Calculated properties

## orthorhombic calcium zirconate (Pnma, No. 62), (100) slab
r2SCAN results
surface energy γ: 1.4 J/m^2

## AlHf4P (I422, No. 97), (211) slab
r2SCAN results
surface energy γ: 2.1 J/m^2

## GaO3Si (I41/a, No. 88), (100) slab
r2SCAN results
surface energy γ: 0.9 J/m^2

## NPbZr2 (P63/mmc, No. 194), (10-10) slab
r2SCAN results
surface energy γ: 1.2 J/m^2

## lepidocrocite (iron oxyhydroxide) (Cmcm, No. 63), (010) slab
r²SCAN+U results
surface energy γ: 0.1 J/m^2
experiment: FeO2H (lepidocrocite (γ), Cmcm): mean surface energy 0.62 J/m² (surface enthalpy, unhydrated surface)

## cubic sodium selenoantimonate (I-43m, No. 217), (110) slab
r²SCAN+rVV10 results
surface energy γ: 0.3 J/m^2

## Hg4STe3 (P-4m2, No. 115), (001) slab
r2SCAN results
surface energy γ: 0.1 J/m^2

## Bi3SbTe2 (C2/c, No. 15), (010) slab
r²SCAN+rVV10 results
surface energy γ: 0.3 J/m^2

## Al2HfZn (P4/mmm, No. 123), (101) slab
r2SCAN results
surface energy γ: 1.9 J/m^2

## Hf2MnIr (Fm-3m), (211) surface, no spin
r2SCAN results
surface energy γ: 2.8 J/m^2

## BiMgO3 (R3, No. 146), (2-1-13) slab
r2SCAN results
remark: may be polar
surface energy γ: 0.7 J/m^2

## Ac2Ga2Te (R-3m, No. 166), (10-17) slab
r²SCAN+rVV10 results
surface energy γ: 1.0 J/m^2